Calculated properties

1. gas-phase reaction AlCl3(NCMe) → AlCl3 + MeCN, NCMe: acetonitrile: PBE0-D3(BJ) length of the Al-N bond to the dissociating ligand before dissociation 1.969 Å, total Wiberg-Mayer bond index to the leaving ligand 0.43, relaxed bond stiffness (inverse compliance) of the bond being cleaved 134 N/m, q_Bader(LG), reactant (LG = leaving group) 0.02 e, vertical bond dissociation energy, electronic energy only 157 kJ mol⁻¹
2. gas-phase reaction AlMe2(NHtBu) → AlMe2 + NHtBu: PBE0-D3(BJ) length of the Al-N bond to the dissociating ligand before dissociation 1.779 Å, total Wiberg-Mayer bond index to the leaving ligand 0.97, relaxed bond stiffness (inverse compliance) of the bond being cleaved 368 N/m, q_Bader(LG), reactant (LG = leaving group) -0.80 e, vertical bond dissociation energy, electronic energy only 422 kJ mol⁻¹
3. the gas-phase reaction AlBr3(NH3) → AlBr3 + NH3: PBE0-D3(BJ) length of the Al-N bond to the dissociating ligand before dissociation 1.997 Å, total Wiberg-Mayer bond index to the leaving ligand 0.41, relaxed bond stiffness (inverse compliance) of the bond being cleaved 145 N/m, q_Bader(LG), reactant (LG = leaving group) 0.03 e, vertical bond dissociation energy, electronic energy only 189 kJ mol⁻¹
4. the gas-phase reaction AlCl2(NEt2) → AlCl2 + NEt2: PBE0-D3(BJ) length of the Al-N bond to the dissociating ligand before dissociation 1.752 Å, total Wiberg-Mayer bond index to the leaving ligand 0.92, relaxed bond stiffness (inverse compliance) of the bond being cleaved 419 N/m, q_Bader(LG), reactant (LG = leaving group) -0.76 e, vertical bond dissociation energy, electronic energy only 392 kJ mol⁻¹